Calculated properties

WMoS4 (R3m), neutral W vacancy, 24-atom cell, from the pure elements
functional: GGA-PBE
remark: doubtful: it includes the strain energy of another functional's geometry
formation enthalpy: 6.2 eV

ordered Hf0.5Ti0.5N (P2/m, monoclinic), neutral Ti vacancy (site 2 of 2), relative to the pure elements, supercell of 24 atoms
functional: r2SCAN+rVV10
remark: doubtful: it includes the strain energy of another functional's geometry
formation enthalpy: 2.4 eV

lead titanium oxide (PbTiO3) (P4mm, tetragonal), neutral Pb vacancy, relative to the pure elements, supercell of 30 atoms
functional: DFT-LDA
formation enthalpy: 4.3 eV

hafnium trialuminide (HfAl3) (C2/m, monoclinic), neutral Hf vacancy, in the hafnium-rich limit, using a cell of 32 atoms
functional: r²SCAN
formation enthalpy: 2.4 eV

GeSi2N4 (Pm, monoclinic), neutral Ge vacancy (site 2 of 2), relative to the pure elements, supercell of 28 atoms
functional: GGA-PBEsol
formation enthalpy: 9.3 eV

TaW2 (Fmmm), neutral Ta vacancy, under -1.2% of biaxial strain in the (001) plane ({110} on the underlying cubic axes), 36-atom cell, Ta-rich
functional: r²SCAN
remark: doubtful: it includes the strain energy of another functional's geometry
formation enthalpy: 4.0 eV

Ge3As4 (P-43m, cubic), neutral antisite Ge on the As sublattice, in the germanium-rich limit, using a cell of 28 atoms
functional: PW91
remark: doubtful: it includes the strain energy of another functional's geometry
formation enthalpy: 0.7 eV

B3N2P (P3m1), neutral B vacancy (next to 4 N), 24-atom cell, from the pure elements
functional: optB86b-vdW
remark: doubtful: it includes the strain energy of another functional's geometry
formation enthalpy: 3.0 eV

SrPt2 (Fd-3m), neutral Sr vacancy, 24-atom cell, Pt-rich
functional: SCAN
remark: doubtful: it includes the strain energy of another functional's geometry
formation enthalpy: -0.4 eV

Pb3Sn2S5 (C2/m), neutral Pb-on-S antisite (site 1 of 3), 30-atom cell, from the pure elements
functional: AM05
remark: doubtful: it includes the strain energy of another functional's geometry
formation enthalpy: 2.5 eV

Pt2Al3 (P-3m1, trigonal), neutral Al vacancy (6-fold site), in the aluminum-rich limit, using a cell of 45 atoms
functional: r2SCAN+D3(BJ)
remark: doubtful: it includes the strain energy of another functional's geometry
formation enthalpy: 2.6 eV

MgCd2PAs (P3m1, trigonal), neutral Mg vacancy, relative to the pure elements, supercell of 30 atoms
functional: DFT-LDA
remark: doubtful: it includes the strain energy of another functional's geometry
formation enthalpy: 2.1 eV